First-principles data

r²SCAN run on Mn-doped 3C-SiC (F-43m) with 3.12% of the C sites substituted (1.5×10²¹ cm⁻³), periodic array of neutral dopants, at the undoped r2SCAN lattice, site symmetry m (remark: not checked against measurements; another form is close in energy, and other methods may prefer it) finished: mean Mn nearest-neighbour bond length = 2.268 angstrom, smallest first-neighbour distance around manganese = 2.094 angstrom, longest first-neighbour distance around the manganese atom = 2.776 angstrom, displacement Δr of Mn relative to the host lattice site = 1.15 angstrom, magnetic moment per dopant atom = 1 Bohr magnetons, average first-shell distance around the replaced atom in the undoped lattice = 1.887 angstrom